DFT results

| Formula | Space group | System | Functional | Largest host-atom relaxation distance [Å] |
|---|---|---|---|---|
| La2Ir2Ni | C2/m | neutral H interstitial, 30-atom cell | r²SCAN | 0.108 |
| GaBP₂ | P4̄m2, tetragonal | point defect Hᵢ⁰, 32-atom simulation cell | r²SCAN | 0.630 |
| Al₂GaYN₄ | Pm, monoclinic | point defect Vac(N)⁰ (next to 3 Al), 32-atom simulation cell | HSE06 | 0.192 |
| InGa5Al2P8 | Pm | neutral P interstitial, 32-atom cell | r²SCAN | 0.663 |
| CsCu2Cl2I | P21/m | neutral Cl interstitial, 24-atom cell | r²SCAN | 1.291 |
| AlTi₃O | Cmcm, orthorhombic | point defect Al(Ti)⁰ (15-fold site), 30-atom simulation cell | r²SCAN | 0.112 |
| Rh₂Ru | P3̄m1, trigonal | point defect Hᵢ⁰, 27-atom simulation cell | r²SCAN | 0.029 |
| Ag7Cu | P4/mmm | neutral B interstitial, 32-atom cell | r²SCAN | 0.384 |